DFT results

Compound	Space group	System	Theory	Remark	Result	expt.
Mo2Ru	P-3m1	-	DFT-PBEsol	-	bulk modulus 287 GPa	-
Mg2SnS2Te	P3m1	-	DFT-r2SCAN	-	formation energy -1.00 eV per atom	-
trigonal SnGe₂SeTe₂	#164	+3% (112̄0) biaxial strain, out-of-plane dimension fixed	DFT-HSE06	-	calculated band gap 0.20 eV	-
tetragonal TiV₃Co₈	#115	-	DFT-r2SCAN	-	formation energy -0.06 eV per atom	-
InAlSb2	R3m	+2% biaxial strain in the (0001) plane	DFT-HSE06	-	calculated smallest direct gap 0.825 eV	-
monoclinic Ba₂Cu₂Cd₂Te₅	#12	-	DFT-HSE06	-	volume 31.9 Å³ per atom	-
trigonal LaLuAl₂O₆	#164	-	DFT-HSE06	-	calculated smallest direct gap 5.397 eV	-
hexagonal SrZnSi	#187	-	DFT-r2SCAN	-	formation energy -0.50 eV per atom	-
tetragonal Fe₆PtNi	#139	-	PBEsol+SOC	-	density of states within about 0.4 eV of the Fermi level 1.329 states/eV per atom; largest spin moment on one atom 2.461 μB; largest orbital moment on one atom, in size 0.073 μB	-
monoclinic CsCdAlP₂	#12	-	PET-MAD-S 1.6 (machine-learned potential)	-	lowest optical phonon at the zone centre (negative if imaginary) 41.38 cm⁻¹	-
Mg2HgO3	P2/m	-	MACE-MPA-0 (machine-learned potential)	without LO-TO splitting	highest zone-center phonon frequency 552 cm⁻¹	-
epsilon-tellurium(IV) iodide	-	-	SevenNet-0+D3(BJ) (machine-learned potential)	-	volume 41.0 Å³ per atom	-
hexagonal Zr₂SnC (zirconium tin carbide)	#194	with the lattice vectors of Zr₂GeC	DFT-HSE06	-	calculated band gap 0.00 eV	-
orthorhombic PbSi₄	#44	with the lattice vectors of SnSi₄	DFT-r2SCAN	-	calculated band gap 0.00 eV	-
monoclinic Cu₂CaSiSSe₃	#8	-	DFT-r2SCAN	-	formation energy -0.86 eV per atom	-
ZnAl4Sb4S	R3m	on the lattice of ZnAl4As4S	DFT (LDA)	doubtful: the gap is so narrow that the bands may be crossed or inverted	calculated band gap 0.11 eV	-
orthorhombic Cs₂GeClBr₃	#71	-1% (001) biaxial strain	DFT-r2SCAN	-	mean electron effective mass 0.18 electron masses	-
monoclinic ZnHgS₂	#11	-	rVV10	-	calculated band gap 0.68 eV	-
monoclinic C₂H₁₂B₂N₂	#14	-	r²SCAN+rVV10	-	hole mass (harmonic mean over directions) 1.921 m_e	-
cubic Laves phase HfCo₂	-	-	DFT-r2SCAN	-	bulk modulus 184 GPa	bulk modulus 167 GPa
hexagonal Sr₂NiPd	#194	-	DFT-r2SCAN	-	net magnetic moment 0.07 μB per atom	-
orthorhombic Cu₂GeSe₃ (copper germanium selenide)	#43	at p = 6 GPa	optB88-vdW	-	density of states within about 0.4 eV of the Fermi level 0.114 states/eV per atom	-
B2 CoGa	-	at p = 5 GPa	DFT-PBEsol	-	density of states within about 0.2 eV of the Fermi level 0.679 states/eV per atom; mean Fermi velocity 2.705 10⁵ m/s	-
trigonal Sc₄Sb₂GeP	#164	-	DFT-HSE06	-	formation energy -1.14 eV per atom	-